Simulation summary

Compound & Symmetry & Case & Theory & Remark & Result \\
\hline
K2MnGeF6 & R-3 & (10-10) surface, 7.0 Å film & HSE12 & - & E_vac − E_CBM 0.9 eV \\
ordered Al0.75Ga0.25N & #156 & neutral Al vacancy defect (VAl) (site 3 of 3), 32-atom supercell & DFT (LDA) & doubtful: the moment doesn't fit the electron count, so bands are partly filled on this k-mesh & total spin magnetic moment of the cell 1.885 μ_B; largest atomic spin magnetic moment 0.239 μ_B \\
Fr2PdSe2 & #71 & - & DFT-HSE06 & - & calculated largest gap near EF 1.782 eV; calculated energy of the lowest unoccupied state relative to the highest occupied state 1.782 eV \\
LaHf2Pd9 & #123 & Ti-on-Hf substitution (TiHf), 1/4 substitution & DFT-r2SCAN & - & a 4.043 angstrom; c lattice constant 12.11 angstrom; average distance from the impurity site to the 12 nearest atoms 2.791 angstrom; per-atom volume change ΔV/V0 -0.962 % \\
Ca2SiTe2Se2 & #65 & - & PBEsol+D3(BJ) & doubtful: it includes the strain energy of another functional's geometry & formation energy per atom -0.9 eV/atom \\
LaRhSn2 & #63 & (100) slab, 11.3 Å thick film & BEEF-vdW & doubtful: it includes the strain energy of another functional's geometry & surface formation energy 1.0 J/m^2 \\
Mn5Si3 & #193 & - & DFT-PBEsol & - & density of states N(E) averaged over approximately EF ± 0.4 eV 1.169 states/eV per atom \\
CuHg2GaS4 & #82 & - & DFT-r2SCAN & - & a 5.665 angstrom; c lattice constant 10.96 angstrom \\
LaCu3Ge2 & #194 & (10-10) slab, 10.6 Å thick film & HSE12 & - & calculated electronic band gap 0.0 eV \\
CrMn2Co & #123 & - & DFT-PBEsol & doubtful & B0 195 GPa \\
AuAlS2 & R-3m & neutral Au vacancy, 64-atom cell, from the pure elements & DFT-HSE06 & doubtful: it includes the strain energy of another functional's geometry & energy of formation 1.7 eV \\
ordered Hf0.2Ti0.8N & #139 & (110) slab, 6.4 Å thick film & DFT-HSE06 & - & calculated electronic band gap 0.0 eV \\
CuGe2As3 & #44 & (010) slab, 11.8 Å thick film & r²SCAN+SOC & - & density of states N(E) averaged over approximately EF ± 0.2 eV 0.172 states/eV per atom \\
MgPt4Pd4 & I4/mmm & - & DFT-r2SCAN & - & volume per atom 15 Å³ per atom \\
BaSrLaTaO6 & #8 & - & MS0 & - & formation energy per atom -3.3 eV/atom \\
Hg3S2Se & #156 & (11-20) slab, 4.2 Å thick film & DFT-PBEsol & - & surface formation energy 0.2 J/m^2 \\
CaCl2 & P42/mnm & Y substituting for Ca, 1 in 8 & DFT-PBEsol & - & substitution energy 2.0 eV \\
CaBi2O4 & #43 & (010) slab, 14.9 Å thick film & DFT-HSE06 & doubtful: it includes the strain energy of another functional's geometry & surface formation energy 0.4 J/m^2 \\
ordered NbNiGe0.5Si0.5 & #26 & (010) slab, 7.1 Å thick film & DFT-PBEsol & - & surface formation energy 2.6 J/m^2 \\
RaAs3 & #12 & K-on-Ra substitution (KRa), 1/8 substitution & DFT-PBEsol & - & substitution energy 1.2 eV \\
NiBi2O6 & P42/mnm & (001) surface, 19.5 Å film & DFT-r2SCAN & doubtful & largest atomic spin magnetic moment 1.645 μ_B \\
HfZrCSi & - & slab model of the (110) surface, ca. 12 Å thick, in the ordered crystal's own setting, outermost Si sites occupied by Ti & DFT-PBEsol & - & net magnetization 0.1 μ_B/atom \\
NbW2Mo3 & #65 & - & PET-MAD-S 1.6 (machine-learned potential) & - & G_VRH 95.11 GPa; E_Hill 244.3 GPa; ν_VRH 0.285; longitudinal sound speed in the polycrystalline material 4.963 km s⁻¹; vt (polycrystal) 2.723 km s⁻¹; Debye temperature (elastic) 357.6 K \\
WMoNi2 & P4/mmm & V substituting for W, 1 in 8 & DFT-PBEsol & - & density of states N(E) averaged over approximately EF ± 0.4 eV 0.957 states/eV per atom \\